Task: estimate the HSE06 ΔSCF on r2SCAN+rVV10 geometries result for a C atom (bonded to 3 H and C; one of 3 alike) of intact adsorbed tBuOH on hydroxylated m-HfO2(-111) slab with 2.3 singly coordinated and 2.3 bridge-bonded OH groups per nm² of surface (coverage 0.76 per nm²) (remark: not checked against measurements).
Answer: core-level C 1s binding-energy shift (relative to C bonded to 3 H and C in gaseous tBuOH) -0.49 eV

Q: What does r2SCAN meta-GGA give for a Ga atom (bonded to 4 O; 3.46 Å from the defect) at an O vacancy holding two H (charge +2; as one H on metal and a hydroxyl; the missing O was bonded to 2 Ga and 2 Zn; nearest metals Zn at 1.5 Å, Ga at 1.9 Å, Zn at 2.2 Å, Ga at 2.3 Å and Ga at 3.3 Å) in a-In–Ga–Zn–O with cation ratio In:Ga:Zn = 1:3:2 (remark: such values missed their lab check; a learned potential made the glass)?
A: The quadrupole coupling C_Q of ⁷¹Ga is 16.1 MHz and the field-gradient asymmetry η is 0.48.

Q: What does r2SCAN meta-GGA give for rock salt-type AlN:Zn,Ge (4.17% Zn, 4.17% Ge, relative to all cations) (stress-free, one quasi-random Al44Zn2Ge2N48 cell) (remark: not checked against measurements)?
A: The lattice constant a is 4.057 Å.

Q: What does HSE06-D3(BJ)//r2SCAN+rVV10 give for the reaction Hf(THF)* + THF(g) → Hf(THF)2* at a top Hf atom (originally bonded to 6 F; already out on the surface, 6.3 Å from its lattice site) on fluorinated m-HfO2(-111), F areal density 18.3 × 10¹⁴ cm⁻² (in a rebuilt form of the surface, 1.31 nm² cell) (remark: not checked against measurements; a state may be metastable; the surface has many rebuilt forms, and lower ones may exist; the surface is metastable, as it has a lower form)?
A: The reaction energy of the ligand's uptake is -1.56 eV.